diamond NV⁻ colour centre with silicon in three cap positions; r2SCAN energies of spin-polarised determinants; zero-spin state above the triplet 0.25 eV